Compound & Case & Theory & Remark & E(+2/+1) − E$_{V}$, with E$_{V}$ of Al$_{0.25}$Ga$_{0.75}$N [eV] \\
\hline
O-vacancy defect near the interface between Al$_{2}$O$_{3}$ and Al$_{0.25}$Ga$_{0.75}$N(0001) & 3.9 Å into amorphous Al$_{2}$O$_{3}$ from interface 2 (N face, (000-1), of Al$_{0.25}$Ga$_{0.75}$N), site bonded to 4 Al & HISS & one site in one model; one charge is only metastable; the glass itself may hold the carrier; a lower structure may be missing; the same calculation in HSE06 missed its lab check & 5.09 \\